First-principles data

* amorphous InGaZnO4 (cooled at 3 K/ps), Zn atom (bonded to 4 O at 1.88 to 2.22 Å), defect-free, quenched sample 2: LAK on r2SCAN geometries (remark: such values missed their lab check; a learned potential made the glass) ⁶⁷Zn NQCC (C_Q) 33.1 MHz